When the aqueous conversion of [Zr(C2H3O2)(OH)4(H2O)]⁻ (distorted octahedral, singlet, ligand bound by 1 carboxyl O) to [Zr(C2H3O2)(OH)4]⁻ (octahedral, singlet, ligand bound by 2 carboxyl O) (balanced by liquid water; ligand, in any protonation state: acetate) is calculated with PBE0-D3(BJ)/SMD//B3LYP-D4 with no outer waters (remark: not checked against measurements), the standard Gibbs energy change at 25 °C is 2.8 kJ/mol.

We ran LC-ωPBE-D3(BJ)/SMD//B3LYP-D4 with no outer waters on the aqueous conversion of [Ca(C3H2O4)(H2O)7] (square antiprismatic, singlet, ligand bound by 1 carboxyl O) to [Ca(C3H2O4)(H2O)6] (capped trigonal prismatic, singlet, ligand bound by 1 carboxyl O) (balanced by liquid water; ligand, in any protonation state: malonate) (remark: not checked against measurements) and found that its standard Gibbs energy change at 25 °C is -5.7 kJ/mol.

When the aqueous conversion of [Ni(C6H6NO6)(H2O)2]⁻ (octahedral, triplet, ligand bound by 1 amine N and 3 carboxyl O) to [Ni(C6H6NO6)(H2O)]⁻ (square pyramidal, triplet, ligand bound by 1 amine N and 3 carboxyl O) (balanced by liquid water; ligand, in any protonation state: nitrilotriacetate) is calculated with LC-ωPBE-D3(BJ)/SMD//B3LYP-D4 with no outer waters (remark: not checked against measurements), the standard Gibbs energy change at 25 °C is 13.4 kJ/mol.

When the aqueous conversion of [RuOF4(OH)]⁻ (octahedral, singlet) to [RuOF4(OH)]⁻ (octahedral, triplet) is calculated with LC-ωPBE-D3(BJ)/SMD//B3LYP-D4 with no outer waters (remark: not checked against measurements), the standard Gibbs energy change at 25 °C is 3.4 kJ/mol.

We ran LC-ωPBE-D3(BJ)/SMD//B3LYP-D4 with no outer waters on the aqueous conversion of [MnCl3(H2O)3] (octahedral, quintet) to [MnCl3(H2O)2] (square pyramidal, quintet) (balanced by liquid water) (remark: not checked against measurements) and found that its standard Gibbs energy change at 25 °C is 5.8 kJ/mol.

When the aqueous conversion of [CrCl(H2O)4]⁺ (square pyramidal, quintet) to [CrCl(H2O)3]⁺ (square planar, quintet) (balanced by liquid water) is calculated with r²SCAN-D4/SMD//B3LYP-D4 with no outer waters (remark: not checked against measurements), the standard Gibbs energy change at 25 °C is 10.9 kJ/mol.

We ran r²SCAN-D4/SMD//B3LYP-D4 with no outer waters on the aqueous conversion of [Zn(C2H4O7P2)(H2O)3]²⁻ (distorted trigonal bipyramidal, singlet, ligand bound by 2 phosphoryl O, protonated at alcohol O) to [Zn(C2H5O7P2)(OH)(H2O)]²⁻ (tetrahedral, singlet, ligand bound by 2 phosphoryl O, protonated at alcohol O and phosphoryl O) (balanced by liquid water; ligand, in any protonation state: 1-hydroxyethane-1,1-diphosphonate) (remark: not checked against measurements) and found that its standard Gibbs energy change at 25 °C is -11.1 kJ/mol.

We ran r²SCAN-D4/SMD//B3LYP-D4 with no outer waters on the aqueous conversion of [Mn(C6H4O2)(H2O)4] (octahedral, sextet, ligand bound by 2 phenolic O) to [Mn(C6H5O2)(OH)(H2O)2] (trigonal bipyramidal, sextet, ligand bound by 1 phenolic O and 1 phenolic OH, protonated at coordinated phenolic O) (balanced by liquid water; ligand, in any protonation state: catecholate) (remark: not checked against measurements) and found that its standard Gibbs energy change at 25 °C is 22.7 kJ/mol.

We ran r²SCAN-D4/SMD//B3LYP-D4 with no outer waters on the aqueous conversion of [Co(C4H5NO4)(H2O)3] (octahedral, quartet, ligand bound by 1 amine N and 2 carboxyl O) to [Co(C4H5NO4)(H2O)4] (octahedral, quartet, ligand bound by 1 amine N and 1 carboxyl O) (balanced by liquid water; ligand, in any protonation state: iminodiacetate) (remark: not checked against measurements) and found that its standard Gibbs energy change at 25 °C is 31.7 kJ/mol.

We ran r²SCAN-D4/SMD//B3LYP-D4 with no outer waters on the aqueous conversion of [CoF(H2O)5]⁺ (octahedral, quartet) to [CoF(H2O)4]⁺ (trigonal bipyramidal, quartet) (balanced by liquid water) (remark: not checked against measurements) and found that its standard Gibbs energy change at 25 °C is 17.4 kJ/mol.

We ran ωB97M-V/SMD//B3LYP-D4 with 12 explicit outer waters and a learned potential's vibrations on the aqueous conversion of [Ca(H2O)8]²⁺ (dodecahedral, singlet) to [Ca(H2O)8]²⁺ (square antiprismatic, singlet) (remark: not checked against measurements; unsure by about 10 kJ/mol) and found that its standard Gibbs energy change at 25 °C is 11.0 kJ/mol.

We ran ωB97M-V/SMD//B3LYP-D4 with 12 explicit outer waters and a learned potential's vibrations on the aqueous conversion of [HfF(OH)2(H2O)4]⁺ (pentagonal bipyramidal, singlet) to [HfF(OH)2(H2O)5]⁺ (dodecahedral, singlet) (balanced by liquid water) (remark: not checked against measurements; unsure by about 10 kJ/mol) and found that its standard Gibbs energy change at 25 °C is 4.0 kJ/mol.

We ran PBE0-D3(BJ)/SMD//B3LYP-D4 with no outer waters on the aqueous conversion of [Fe(NH3)(OH)(H2O)3]⁺ (trigonal bipyramidal, quintet) to [Fe(NH3)(OH)(H2O)4]⁺ (octahedral, quintet) (balanced by liquid water) (remark: not checked against measurements) and found that its standard Gibbs energy change at 25 °C is 6.4 kJ/mol.

When the aqueous conversion of [CrCl2(H2O)3] (square pyramidal, quintet) to [CrCl2(H2O)4] (octahedral, quintet) (balanced by liquid water) is calculated with ωB97M-V/SMD//B3LYP-D4 with no outer waters (remark: not checked against measurements), the standard Gibbs energy change at 25 °C is 9.3 kJ/mol.

We ran LC-ωPBE-D3(BJ)/SMD//B3LYP-D4 with no outer waters on the aqueous conversion of [Cu(C3H6NO2)(H2O)4]⁺ (octahedral, doublet, ligand bound by 1 amine N and 1 carboxyl O) to [Cu(C3H6NO2)(H2O)3]⁺ (square pyramidal, doublet, ligand bound by 1 amine N and 1 carboxyl O) (balanced by liquid water; ligand, in any protonation state: β-alaninate) (remark: not checked against measurements) and found that its standard Gibbs energy change at 25 °C is -5.3 kJ/mol.

We ran LC-ωPBE-D3(BJ)/SMD//B3LYP-D4 with no outer waters on the aqueous conversion of [Cr(HPO4)(H2O)5]⁺ (octahedral, quartet, ligand bound by 1 phosphoryl O, protonated at phosphoryl O) to [Cr(HPO4)(H2O)4]⁺ (octahedral, quartet, ligand bound by 2 phosphoryl O, protonated at phosphoryl O) (balanced by liquid water; ligand, in any protonation state: phosphate) (remark: not checked against measurements) and found that its standard Gibbs energy change at 25 °C is 5.8 kJ/mol.

When the aqueous conversion of [Ru(N2H4)(H2O)5]³⁺ (octahedral, doublet, ligand bound by 1 amine N) to [Ru(N2H5)(OH)(H2O)4]³⁺ (octahedral, doublet, ligand bound by 1 amine N, protonated at amine N) (balanced by liquid water; ligand, in any protonation state: hydrazine) is calculated with ωB97M-V/SMD//B3LYP-D4 with 12 explicit outer waters and a learned potential's vibrations (remark: not checked against measurements; unsure by about 10 kJ/mol), the standard Gibbs energy change at 25 °C is 10.0 kJ/mol.

When the aqueous conversion of [WO(HO2)(O2)2(H2O)]⁻ (distorted pentagonal bipyramidal, singlet, ligand bound by 5 O, protonated at O) to [WO(HO2)(O2)2]⁻ (pentagonal pyramidal, singlet, ligand bound by 5 O, protonated at O) (balanced by liquid water; ligand, in any protonation state: peroxide) is calculated with PBE0-D3(BJ)/SMD//B3LYP-D4 with no outer waters (remark: not checked against measurements; a structure keeps a stray imaginary mode), the standard Gibbs energy change at 25 °C is -8.2 kJ/mol.

When the aqueous conversion of [Bi(NH3)(H2O)7]³⁺ (dodecahedral, singlet) to [Bi(NH3)(H2O)6]³⁺ (pentagonal bipyramidal, singlet) (balanced by liquid water) is calculated with r²SCAN-D4/SMD//B3LYP-D4 with no outer waters (remark: not checked against measurements), the standard Gibbs energy change at 25 °C is 9.6 kJ/mol.

When the coordination change in water from six-coordinate octahedral [TaF(OH)4(H2O)] to five-coordinate trigonal bipyramidal [TaF(OH)4] (both in the singlet state) (balanced by liquid water) is calculated with ωB97M-V/SMD//B3LYP-D4 with no outer waters (remark: not checked against measurements), the standard Gibbs energy change at 25 °C is 16.2 kJ/mol.

We ran PBE0-D3(BJ)/SMD//B3LYP-D4 with no outer waters on the aqueous conversion of [CrF2(H2O)3] (square pyramidal, quintet) to [CrF2(H2O)4] (octahedral, quintet) (balanced by liquid water) (remark: not checked against measurements) and found that its standard Gibbs energy change at 25 °C is 13.9 kJ/mol.

We ran PBE0-D3(BJ)/SMD//B3LYP-D4 with no outer waters on the aqueous conversion of [Cu(OH)(H2O)5]²⁺ (octahedral, triplet) to [Cu(OH)(H2O)4]²⁺ (square pyramidal, triplet) (balanced by liquid water) (remark: not checked against measurements; a ligand is largely a radical, so the oxidation state is only formal) and found that its standard Gibbs energy change at 25 °C is 8.5 kJ/mol.

We ran LC-ωPBE-D3(BJ)/SMD//B3LYP-D4 with no outer waters on the aqueous conversion of [Bi(CH3N5)(OH)(H2O)5]²⁺ (distorted pentagonal bipyramidal, singlet, ligand bound by 1 ring N, protonated at ring N) to [Bi(CH3N5)(OH)(H2O)3]²⁺ (square pyramidal, singlet, ligand bound by 1 ring N, protonated at ring N) (balanced by liquid water; ligand, in any protonation state: 5-aminotetrazolate) (remark: not checked against measurements) and found that its standard Gibbs energy change at 25 °C is -14.6 kJ/mol.

When the aqueous conversion of [Hf(C2H5NO2)(OH)4(H2O)] (distorted octahedral, singlet, ligand bound by 1 carboxyl O, protonated at amine N) to [Hf(C2H4NO2)(OH)3(H2O)2] (pentagonal bipyramidal, singlet, ligand bound by 1 amine N and 1 carboxyl O) (balanced by liquid water; ligand, in any protonation state: glycinate) is calculated with LC-ωPBE-D3(BJ)/SMD//B3LYP-D4 with no outer waters (remark: not checked against measurements), the standard Gibbs energy change at 25 °C is 6.2 kJ/mol.